Computed values

HSE06 predicts that a Ge atom (bonded to 1 N at 1.92 Å and 3 Ge at 2.44 to 2.54 Å; bonded to the added N; 1.9 Å into the Ge from the interface) at a Ge dangling bond (backed by three Ge) with N in place of the Ge (charge -1; spin moment 1 μB; 1.1 Å into the Ge from the interface) in a stack of Ge(001)–Al2O3 interface (remark: one small model of the interface) has a Ge IAO charge (ground state) of 0.32 e.
HSE06 gives a Ge atom (bonded to 3 Ge at 2.46 to 2.52 Å; 0.0 Å from the defect's centre; 0.6 Å into the Ge from the interface) at a Ge dangling bond (backed by three Ge) (charge -1; 0.6 Å into the Ge from the interface) in a stack of GeO2 on Ge(001) (remark: one small model of the interface) a Ge IAO charge (ground state) of -0.11 e.